Computed values

With HSE06, we obtain for V4MoSi3C8 (No. 156) (remark: doubtful: it includes the strain energy of another functional's geometry) a formation energy of 0.1 eV atom⁻¹.
Calculations on Ba4Mg3Cu (No. 123) with PBEsol yield a formation energy of 0.0 eV atom⁻¹.
With r2SCAN, we obtain for Ge2Se3 (C2/c) (remark: doubtful: it relaxed to a cell whose proportions differ from the given one's by over 8%) a formation energy of -0.1 eV atom⁻¹.
Calculations on YScPt2 (No. 123) with PBEsol yield a formation energy of -1.2 eV atom⁻¹.
With r2SCAN, we obtain for TiPtAu (No. 107) a formation energy of -0.8 eV atom⁻¹.
Calculations on WFe6Ir (No. 123) with r2SCAN yield a formation energy of 0.0 eV atom⁻¹.
Calculations on Co4PdFe (No. 8) with r2SCAN (remark: doubtful: it includes the strain energy of another functional's geometry) yield a formation energy of 0.0 eV atom⁻¹.
Calculations on Ti2Pt2Se5Te3 (No. 6) with rev-vdW-DF2 yield a formation energy of -0.6 eV atom⁻¹.
With r2SCAN, we obtain for TiNbO4 (No. 12) a formation energy of -3.1 eV atom⁻¹.
With PET-OMat-S (machine-learned potential), we obtain for Cr6FePd5 (No. 71) a formation energy of 0.2 eV atom⁻¹.
With HSE06, we obtain for NbIrSi (No. 62) a formation energy of -1.0 eV atom⁻¹.
Calculations on Ga2TeSe (No. 156) with rev-vdW-DF2 yield a formation energy of -0.4 eV atom⁻¹.
Calculations on Ru8Sn (No. 139) with PET-OMat-S (machine-learned potential) yield a formation energy of 0.1 eV atom⁻¹.
With MACE-MPA-0+D3(BJ) (machine-learned potential), we obtain for CaS2O5 (No. 15) a formation energy of -2.0 eV atom⁻¹.
Calculations on MgScGa6 (No. 123) with SOGGA11 yield a formation energy of -0.3 eV atom⁻¹.
With r2SCAN, we obtain for K3NbO8 (I-42m) a formation energy of -1.5 eV atom⁻¹.
Calculations on Fe3Co3Pt2 (No. 25) with PBEsol yield a formation energy of 0.0 eV atom⁻¹.
Calculations on Zr6PdSe2 (No. 189) with r2SCAN yield a formation energy of -0.8 eV atom⁻¹.
Calculations on Ti2Nb4Ni9 (No. 12) with MACE-MPA-0 (machine-learned potential) yield a formation energy of -0.2 eV atom⁻¹.
With HSE06, we obtain for Ge3Si2C (Cm) (remark: doubtful: it includes the strain energy of another functional's geometry) a formation energy of 0.3 eV atom⁻¹.
With r2SCAN+SOC, we obtain for LaRhTl4Si2 (No. 123) a formation energy of -0.1 eV atom⁻¹.
Calculations on LiZrPtGa (No. 216) with PBEsol yield a formation energy of -0.9 eV atom⁻¹.
With PET-OMat-S (machine-learned potential), we obtain for Al3B3N4Sb2 (No. 156) (remark: doubtful: it includes the strain energy of another functional's geometry) a formation energy of -0.2 eV atom⁻¹.
With HSE06, we obtain for SrCaNi8Sn4 (No. 97) (remark: doubtful: it includes the strain energy of another functional's geometry) a formation energy of -0.3 eV atom⁻¹.